Pt₅GeSi₃ (Amm2, #38) | r2SCAN | formation energy from the elements -0.31 eV/atom
Sn₃PbS₈ (P422, #89) | HSE06 (remark: doubtful: it includes the strain energy of another functional's geometry) | ΔH_mix relative to PbS₂ (I4/mcm) and SnS₂ (I4/mcm) 1.030 meV/atom
MnGa₂S₂O₂ (C2, #5) | LDA (remark: not the ground state) | formation energy from the elements -1.28 eV/atom
Cu3In2GaO6 (C2/m) | HSE06 (remark: doubtful: it includes the strain energy of another functional's geometry) | formation energy from the elements -1.27 eV/atom